{"compound": "rhombohedral Sc₂VTe₅", "space_group": "R3̄m", "method": "r2SCAN+rVV10", "remark": "the magnetic order is undecided", "maximum atomic magnetic moment μ_max [μB]": 1.78, "magnetisation μ0M [T]": 0.06, "absolute value of the spin polarization at EF [%]": 39, "energy gain of the FM state over the most stable alternative spin configuration [meV per magnetic atom]": 0.0}